Calculated properties

compound; case; method; remark; result
amorphous phase of In-Ga-Zn-O with 2:1:1 cation stoichiometry; "O atom (bonded to 1 In and 2 Ga; 3.41 Å from the defect) at interstitial H (charge -1; as a hydroxyl; nearest metals Ga at 2.4 Å, In at 2.5 Å, Ga at 2.7 Å, Zn at 2.7 Å and In at 2.7 Å)"; r²SCAN; "not checked against measurements; a learned potential made the glass; metals trap two of the electrons, and in HSE06 such forms are almost never as stable as charge +1; includes a lasting rearrangement of the glass; without the cell's charged background, about 0.2 eV higher per unit of positive charge; with the core hole its sign may differ"; "initial-state chemical shift of the O 1s binding energy from its mean in the defect-free film -0.14 eV; O 1s binding energy shift in the initial-state approximation, relative to the same atom without the defect -0.10 eV"
amorphous In-Ga-O with In:Ga = 3:1; "O atom (bonded to 2 In; to 3 In without the defect; 1.59 Å from the defect) at interstitial H (charge -1; as a hydroxyl; nearest metals In at 2.6 Å, In at 2.6 Å, In at 2.9 Å, In at 3.2 Å and In at 3.5 Å)"; r²SCAN; "not checked against measurements; a learned potential made the glass; metals trap two of the electrons, and in HSE06 such forms are almost never as stable as charge +1; without the cell's charged background, about 0.2 eV higher per unit of positive charge; with the core hole its sign may differ"; "initial-state chemical shift of the O 1s binding energy from its mean in the defect-free film -0.76 eV; O 1s binding energy shift in the initial-state approximation, relative to the same atom without the defect -0.44 eV"
amorphous In-Ga oxide (In:Ga = 1:2); "O atom (bonded to 2 In and 1 Ga; 3.49 Å from the defect) at an O vacancy holding two H (charge 0; as two H on metals; the missing O was bonded to 2 Ga; nearest metals Ga at 1.7 Å, Ga at 1.9 Å, Ga at 2.6 Å, In at 3.4 Å and In at 3.5 Å)"; r²SCAN; "not checked against measurements; a learned potential made the glass; includes a lasting rearrangement of the glass; with the core hole its sign may differ"; "initial-state chemical shift of the O 1s binding energy from its mean in the defect-free film -0.47 eV; O 1s binding energy shift in the initial-state approximation, relative to the same atom without the defect 0.15 eV"
amorphous Ga-Zn-O with Ga:Zn = 2:1; "O atom (bonded to 3 Ga; 2.57 Å from the defect) at interstitial H (charge -1; as H on metal; nearest metals Ga at 1.5 Å, Ga at 2.5 Å, Ga at 2.8 Å, Ga at 3.0 Å and Ga at 3.1 Å)"; r²SCAN; "not checked against measurements; a learned potential made the glass; usually not the lowest form at this charge; without the cell's charged background, about 0.2 eV higher per unit of positive charge; with the core hole its sign may differ"; "initial-state chemical shift of the O 1s binding energy from its mean in the defect-free film 0.50 eV; O 1s binding energy shift in the initial-state approximation, relative to the same atom without the defect -0.04 eV"
amorphous InGaZnO4 (cooled at 3 K/ps); "O atom (bonded to 3 In and 1 Zn; 3.99 Å from the defect) at an O vacancy with one H 2.4 Å away (charge -1; as H on metal; the missing O was bonded to 2 Ga and 1 Zn; the metals nearest to the vacant site are Zn at 1.4 Å, Ga at 1.4 Å, Ga at 2.0 Å, Zn at 3.4 Å and Zn at 3.7 Å)"; r²SCAN; "not checked against measurements; a learned potential made the glass; it may ionize in a larger cell; metals trap two of the electrons, and in HSE06 such forms are almost never as stable as charge +1; without the cell's charged background, about 0.2 eV higher per unit of positive charge; with the core hole its sign may differ"; "initial-state chemical shift of the O 1s binding energy from its mean in the defect-free film 0.30 eV; O 1s binding energy shift in the initial-state approximation, relative to the same atom without the defect -0.05 eV"
amorphous In-Ga-O with In:Ga = 1:5; "O atom (bonded to 3 Ga; 2.63 Å from the defect) at an O vacancy holding one H (charge +1; as H on metal; the missing O was bonded to 3 Ga; nearest metals Ga at 1.7 Å, Ga at 2.1 Å, Ga at 2.2 Å, Ga at 3.4 Å and Ga at 3.6 Å)"; r²SCAN; "not checked against measurements; a learned potential made the glass; the structure isn't a minimum in HSE06; without the cell's charged background, about 0.2 eV higher per unit of positive charge; with the core hole its sign may differ"; "initial-state chemical shift of the O 1s binding energy from its mean in the defect-free film 0.13 eV; O 1s binding energy shift in the initial-state approximation, relative to the same atom without the defect 0.28 eV"
amorphous-phase Ga2O3; "O atom (bonded to 3 Ga; 3.81 Å from the defect) at an O vacancy (charge 0; the missing O was bonded to 3 Ga; nearest metals Ga at 1.4 Å, Ga at 1.7 Å, Ga at 2.5 Å, Ga at 3.3 Å and Ga at 3.4 Å)"; r²SCAN; "not checked against measurements; a learned potential made the glass; with the core hole its sign may differ"; "initial-state chemical shift of the O 1s binding energy from its mean in the defect-free film -0.15 eV; O 1s binding energy shift in the initial-state approximation, relative to the same atom without the defect -0.12 eV"
amorphous Ga-Zn-O with Ga:Zn = 1:1; "O atom (bonded to 2 Ga and 1 Zn; 3.60 Å from the defect) at an O vacancy holding one H (charge +1; as H on metal; the missing O was bonded to 2 Ga and 1 Zn; nearest metals Ga at 1.6 Å, Ga at 2.0 Å, Zn at 2.5 Å, Zn at 3.1 Å and Zn at 3.3 Å)"; r²SCAN; "not checked against measurements; a learned potential made the glass; without the cell's charged background, about 0.2 eV higher per unit of positive charge; with the core hole its sign may differ"; "initial-state chemical shift of the O 1s binding energy from its mean in the defect-free film 0.14 eV; O 1s binding energy shift in the initial-state approximation, relative to the same atom without the defect -0.14 eV"
amorphous phase of In-Ga-Zn-O with 1:3:6 cation stoichiometry; "O atom (bonded to 4 Zn; 3.46 Å from the defect) at interstitial H (charge -1; as a hydroxyl; nearest metals Zn at 2.6 Å, Zn at 2.6 Å, Zn at 2.6 Å, Ga at 2.7 Å and Zn at 2.7 Å)"; r²SCAN; "not checked against measurements; a learned potential made the glass; metals trap two of the electrons, and in HSE06 such forms are almost never as stable as charge +1; includes a lasting rearrangement of the glass; without the cell's charged background, about 0.2 eV higher per unit of positive charge; with the core hole its sign may differ"; "initial-state chemical shift of the O 1s binding energy from its mean in the defect-free film -0.12 eV; O 1s binding energy shift in the initial-state approximation, relative to the same atom without the defect -0.65 eV"
amorphous In-Ga-Zn oxide (In:Ga:Zn = 1:3:2); "O atom (bonded to 1 In, 1 Ga and 2 Zn; 2.93 Å from the defect) at an O vacancy (charge 0; the missing O was bonded to 1 In and 2 Ga; nearest metals Ga at 1.6 Å, Ga at 1.8 Å, In at 2.5 Å, Ga at 3.0 Å and Zn at 3.2 Å)"; r²SCAN; "not checked against measurements; a learned potential made the glass; with the core hole its sign may differ"; "initial-state chemical shift of the O 1s binding energy from its mean in the defect-free film 0.60 eV; O 1s binding energy shift in the initial-state approximation, relative to the same atom without the defect 0.27 eV"
amorphous phase of In-Ga-Zn-O with 1:1:2 cation stoichiometry; "O atom (bonded to 4 Zn; 3.47 Å from the defect) at an O vacancy holding two H (charge 0; as two H on metals; the missing O was bonded to 2 In and 2 Zn; nearest metals Zn at 1.8 Å, In at 2.2 Å, In at 2.4 Å, Zn at 2.6 Å and Ga at 3.3 Å)"; r²SCAN; "not checked against measurements; a learned potential made the glass; with the core hole its sign may differ"; "initial-state chemical shift of the O 1s binding energy from its mean in the defect-free film 0.31 eV; O 1s binding energy shift in the initial-state approximation, relative to the same atom without the defect 0.05 eV"
amorphous In-Ga-Zn oxide (In:Ga:Zn = 2:3:1); "O atom (bonded to 3 Ga; to 3 Ga and 1 Zn without the defect; 3.39 Å from the defect) at interstitial H (charge -1; as a hydroxyl; nearest metals In at 2.6 Å, Ga at 2.6 Å, In at 2.7 Å, Ga at 2.8 Å and In at 2.8 Å)"; r²SCAN; "not checked against measurements; a learned potential made the glass; metals trap two of the electrons, and in HSE06 such forms are almost never as stable as charge +1; includes a lasting rearrangement of the glass; without the cell's charged background, about 0.2 eV higher per unit of positive charge; with the core hole its sign may differ"; "initial-state chemical shift of the O 1s binding energy from its mean in the defect-free film 0.36 eV; O 1s binding energy shift in the initial-state approximation, relative to the same atom without the defect 0.05 eV"
amorphous phase of In-Ga-Zn-O with 1:4:1 cation stoichiometry; "O atom (bonded to 1 In and 3 Zn; 3.38 Å from the defect) at interstitial H (charge -1; as a hydroxyl; nearest metals Ga at 2.5 Å, Zn at 2.5 Å, Ga at 2.5 Å, Ga at 2.5 Å and Ga at 2.7 Å)"; r²SCAN; "not checked against measurements; a learned potential made the glass; metals trap two of the electrons, and in HSE06 such forms are almost never as stable as charge +1; includes a lasting rearrangement of the glass; without the cell's charged background, about 0.2 eV higher per unit of positive charge; with the core hole its sign may differ"; "initial-state chemical shift of the O 1s binding energy from its mean in the defect-free film -0.33 eV; O 1s binding energy shift in the initial-state approximation, relative to the same atom without the defect -0.11 eV"
amorphous phase of In-Ga-Zn-O with 1:2:1 cation stoichiometry; "O atom (bonded to 1 In, 1 Ga and 1 Zn; 2.78 Å from the defect) at interstitial H (charge -1; as H on metal; nearest metals Ga at 1.6 Å, Zn at 2.6 Å, Ga at 2.8 Å, Zn at 2.9 Å and In at 3.0 Å)"; r²SCAN; "not checked against measurements; a learned potential made the glass; usually not the lowest form at this charge; includes a lasting rearrangement of the glass; without the cell's charged background, about 0.2 eV higher per unit of positive charge; with the core hole its sign may differ"; "initial-state chemical shift of the O 1s binding energy from its mean in the defect-free film -0.14 eV; O 1s binding energy shift in the initial-state approximation, relative to the same atom without the defect -0.15 eV"
amorphous In-Zn-O with In:Zn = 2:1; "O atom (bonded to 4 In; 2.87 Å from the defect) at an O vacancy holding two H (charge +2; as one H on metal and a hydroxyl; the missing O was bonded to 1 In and 2 Zn; nearest metals Zn at 1.7 Å, In at 2.1 Å, Zn at 2.5 Å, In at 3.4 Å and In at 3.5 Å)"; r²SCAN; "not checked against measurements; a learned potential made the glass; without the cell's charged background, about 0.2 eV higher per unit of positive charge; with the core hole its sign may differ"; "initial-state chemical shift of the O 1s binding energy from its mean in the defect-free film 0.44 eV; O 1s binding energy shift in the initial-state approximation, relative to the same atom without the defect 0.21 eV"
amorphous phase of In-Ga-Zn-O with 3:2:1 cation stoichiometry; "O atom (bonded to 3 Ga; 3.88 Å from the defect) at interstitial H (charge -1; as a hydroxyl; nearest metals Ga at 2.4 Å, In at 2.8 Å, In at 3.0 Å, In at 3.2 Å and Ga at 3.2 Å)"; r²SCAN; "not checked against measurements; a learned potential made the glass; it may ionize in a larger cell; metals trap two of the electrons, and in HSE06 such forms are almost never as stable as charge +1; includes a lasting rearrangement of the glass; without the cell's charged background, about 0.2 eV higher per unit of positive charge; with the core hole its sign may differ"; "initial-state chemical shift of the O 1s binding energy from its mean in the defect-free film 0.30 eV; O 1s binding energy shift in the initial-state approximation, relative to the same atom without the defect 0.03 eV"
amorphous phase of In-Ga-Zn-O with 1:1:4 cation stoichiometry; O atom (neighbours Ga at 1.85 Å (which has 4 O), Zn at 1.93 Å (5 O), Zn at 1.93 Å (4 O)), defect-free quenched configuration #5; r²SCAN; "not checked against measurements; a learned potential made the glass"; initial-state chemical shift of the O 1s binding energy from its mean in the defect-free film 0.08 eV
amorphous In-Ga-O with In:Ga = 1:1; "O atom (bonded to 3 In and 1 Ga; to 2 In and 1 Ga without the defect; 2.74 Å from the defect) at interstitial H (charge -1; as H on metal; nearest metals Ga at 1.5 Å, Ga at 1.7 Å, Ga at 2.9 Å, In at 3.0 Å and In at 3.3 Å)"; r²SCAN; "not checked against measurements; a learned potential made the glass; usually not the lowest form at this charge; without the cell's charged background, about 0.2 eV higher per unit of positive charge; with the core hole its sign may differ"; "initial-state chemical shift of the O 1s binding energy from its mean in the defect-free film 0.01 eV; O 1s binding energy shift in the initial-state approximation, relative to the same atom without the defect 0.04 eV"
amorphous Ga-Zn-O with Ga:Zn = 5:1; "O atom (bonded to 3 Ga; 2.76 Å from the defect) at an O vacancy (charge 0; the missing O was bonded to 3 Ga; nearest metals Ga at 1.6 Å, Ga at 1.7 Å, Ga at 2.1 Å, Zn at 2.8 Å and Ga at 3.0 Å)"; r²SCAN; "not checked against measurements; a learned potential made the glass; with the core hole its sign may differ"; "initial-state chemical shift of the O 1s binding energy from its mean in the defect-free film 0.00 eV; O 1s binding energy shift in the initial-state approximation, relative to the same atom without the defect -0.21 eV"
amorphous Ga-Zn-O with Ga:Zn = 1:5; "O atom (bonded to 4 Zn; 3.21 Å from the defect) at an O vacancy (charge 0; the missing O was bonded to 5 Zn; nearest metals Zn at 1.9 Å, Zn at 2.0 Å, Zn at 2.1 Å, Zn at 2.4 Å and Zn at 2.6 Å)"; r²SCAN; "not checked against measurements; a learned potential made the glass; with the core hole its sign may differ"; "initial-state chemical shift of the O 1s binding energy from its mean in the defect-free film 0.16 eV; O 1s binding energy shift in the initial-state approximation, relative to the same atom without the defect 0.06 eV"
amorphous In-Ga-Zn oxide (In:Ga:Zn = 3:1:1); "O atom (bonded to 3 In and 1 Ga; 3.17 Å from the defect) at an O vacancy holding two H (charge 0; as two H on metals; the missing O was bonded to 4 In; nearest metals In at 2.1 Å, In at 2.2 Å, In at 2.4 Å, In at 2.6 Å and In at 3.8 Å)"; r²SCAN; "not checked against measurements; a learned potential made the glass; the structure isn't a minimum in HSE06; with the core hole its sign may differ"; "initial-state chemical shift of the O 1s binding energy from its mean in the defect-free film 0.56 eV; O 1s binding energy shift in the initial-state approximation, relative to the same atom without the defect 0.01 eV"
amorphous In-Zn-O with In:Zn = 1:5; "O atom (bonded to 3 Zn; to 4 Zn without the defect; 1.71 Å from the defect) at an O vacancy holding two H (charge +2; as one H on metal and a hydroxyl; the missing O was bonded to 4 Zn; nearest metals Zn at 1.9 Å, Zn at 2.0 Å, Zn at 2.2 Å, Zn at 2.4 Å and Zn at 2.7 Å)"; r²SCAN; "not checked against measurements; a learned potential made the glass; without the cell's charged background, about 0.2 eV higher per unit of positive charge; with the core hole its sign may differ"; "initial-state chemical shift of the O 1s binding energy from its mean in the defect-free film 0.12 eV; O 1s binding energy shift in the initial-state approximation, relative to the same atom without the defect 0.13 eV"
amorphous In-Zn oxide (In:Zn = 5:1); "O atom (bonded to 3 In; 3.33 Å from the defect) at interstitial H (charge -1; as a hydroxyl; nearest metals Zn at 2.3 Å, Zn at 2.6 Å, In at 2.7 Å, In at 2.7 Å and In at 3.0 Å)"; r²SCAN; "not checked against measurements; a learned potential made the glass; it may ionize in a larger cell; metals trap two of the electrons, and in HSE06 such forms are almost never as stable as charge +1; includes a lasting rearrangement of the glass; without the cell's charged background, about 0.2 eV higher per unit of positive charge; with the core hole its sign may differ"; "initial-state chemical shift of the O 1s binding energy from its mean in the defect-free film -0.38 eV; O 1s binding energy shift in the initial-state approximation, relative to the same atom without the defect -0.07 eV"
amorphous phase of In-Ga-Zn-O with 4:2:3 cation stoichiometry; "O atom (bonded to 4 In; 3.73 Å from the defect) at an O vacancy holding one H (charge -1; as H on metal; the missing O was bonded to 1 In, 1 Ga and 2 Zn; nearest metals Zn at 1.6 Å, Ga at 1.7 Å, Zn at 2.0 Å, In at 2.6 Å and Zn at 3.2 Å)"; r²SCAN; "not checked against measurements; a learned potential made the glass; it may ionize in a larger cell; metals trap two of the electrons, and in HSE06 such forms are almost never as stable as charge +1; without the cell's charged background, about 0.2 eV higher per unit of positive charge; with the core hole its sign may differ"; "initial-state chemical shift of the O 1s binding energy from its mean in the defect-free film -0.07 eV; O 1s binding energy shift in the initial-state approximation, relative to the same atom without the defect -0.06 eV"